DFT results

GGA-PBE gives ordered Mg2.5Zn0.5SiO5 in C2/m, monoclinic (remark: doubtful: the cell and its end members may not have kept one structure) an E_mix (ref. Zn3SiO5 and Mg3SiO5, both P4/nmm) of -0.108 meV/atom.